DFT results

DFT-PBEsol run on TaMoRuCo₅ in No. 38 finished: heat of formation = -0.16 eV atom⁻¹
DFT-r2SCAN run on CaLa2ZrO6 in R-3 finished: heat of formation = -3.62 eV atom⁻¹
DFT-HSE06 run on VCd₃Ga₃ in No. 166 finished: heat of formation = 0.04 eV atom⁻¹
DFT (LDA) run on Zr₃NbS₈ in No. 166 (remark: doubtful: it includes the strain energy of another functional's geometry) finished: heat of formation = -1.50 eV atom⁻¹
DFT-HSE06 run on Ba₂MgS₂I₂ in No. 139 finished: heat of formation = -2.03 eV atom⁻¹
DFT-r2SCAN run on SrNiGe₂ in No. 166 finished: heat of formation = -0.54 eV atom⁻¹
DFT-HSE06 run on Fe₂CoPt₅Ni₄ in No. 1 (remark: doubtful: it includes the strain energy of another functional's geometry) finished: heat of formation = -0.37 eV atom⁻¹
DFT-r2SCAN run on AgInSbS₄ in No. 74 finished: heat of formation = -0.42 eV atom⁻¹
r²SCAN+rVV10 run on Ti₂MnSe₃S₃ in No. 8 finished: heat of formation = -1.23 eV atom⁻¹
DFT-r2SCAN run on Ru₃Ni₂Cu in No. 5 finished: heat of formation = 0.19 eV atom⁻¹
DFT-PBEsol run on Ta₅Tl₃ in No. 65 finished: heat of formation = 0.39 eV atom⁻¹
r²SCAN+rVV10 run on LaScNiP2 in P63mc (remark: doubtful: it includes the strain energy of another functional's geometry) finished: heat of formation = -1.51 eV atom⁻¹
MACE-MPA-0 (machine-learned potential) run on Pb3Sn2SeTe4 in Imm2 finished: heat of formation = -0.40 eV atom⁻¹
r²SCAN-L run on KTl in No. 194 (remark: doubtful: it includes the strain energy of another functional's geometry) finished: heat of formation = -0.09 eV atom⁻¹ [measured: KTl (Cmce): formation enthalpy = -13.5 kcal/mol (298 K)]
DFT-PBEsol run on Ba₃TcO₆ in No. 12 finished: heat of formation = -2.41 eV atom⁻¹
OFR2 run on SrScIn in No. 129 (remark: doubtful: it includes the strain energy of another functional's geometry) finished: heat of formation = -0.39 eV atom⁻¹
DFT-PBEsol run on Na₂AlGaP₂H₂ in No. 8 finished: heat of formation = -0.41 eV atom⁻¹
r²SCAN-L run on Au3Ge2 in P-1 (remark: doubtful: it includes the strain energy of another functional's geometry) finished: heat of formation = 0.15 eV atom⁻¹
rev-vdW-DF2 run on Sn₂InSbTe₅ in No. 4 (remark: doubtful: it includes the strain energy of another functional's geometry) finished: heat of formation = -0.21 eV atom⁻¹
DFT (LDA) run on Ca₃VN₃ in No. 63 (remark: doubtful: it includes the strain energy of another functional's geometry) finished: heat of formation = -1.58 eV atom⁻¹
DFT-r2SCAN run on MgYScAl in No. 216 finished: heat of formation = -0.32 eV atom⁻¹
DFT-PBEsol run on Mg₅Pd₄In₄ in No. 87 finished: heat of formation = -0.44 eV atom⁻¹
rSCAN run on Mg₃Pb₄S₃Se₄ in No. 160 (remark: doubtful: it includes the strain energy of another functional's geometry) finished: heat of formation = -1.00 eV atom⁻¹
r²SCAN+rVV10 run on Pb3GeSe4 in Pm finished: heat of formation = -0.37 eV atom⁻¹
DFT-PBEsol run on Hf₃RhCo₂ in No. 123 finished: heat of formation = -0.53 eV atom⁻¹
PET-OMat-S (machine-learned potential) run on La₃Y₅Ge₃Se₅ in No. 8 finished: heat of formation = -1.55 eV atom⁻¹
TM run on CaBiO3 in P21/c (remark: doubtful: it includes the strain energy of another functional's geometry) finished: heat of formation = -1.96 eV atom⁻¹
r²SCAN+D3(BJ)-ATM run on Ra₂TeF₂ in No. 139 finished: heat of formation = -3.28 eV atom⁻¹
DFT-HSE06 run on Ge₃SeTe₂ in No. 156 (remark: doubtful: it includes the strain energy of another functional's geometry) finished: heat of formation = -0.09 eV atom⁻¹
PET-OMAD-S (machine-learned potential) run on Pd₃Pt₂Ag₃ in No. 38 finished: heat of formation = -0.03 eV atom⁻¹
DFT-PBEsol run on ZrTiPd₂ in No. 123 finished: heat of formation = -0.59 eV atom⁻¹
DFT-HSE06 run on α2-trititanium aluminide finished: heat of formation = -0.30 eV atom⁻¹ [measured: formation enthalpy = -100.4 kJ/mol, or -0.2602 eV/atom (300 K)]